Calculated properties

- ScTi2Al4 (I4/mmm), neutral Vac_Ti defect, periodic cell with 28 atoms: TASK D(E) averaged from about 0.4 eV below to about 0.4 eV above E_F 0.701 states/eV per atom
- BaPdSeS (P21/m): optPBE-vdW shear sound speed (polycrystalline) 1.756 km s⁻¹, Debye temperature Θ_D from the average sound velocity 193.7 K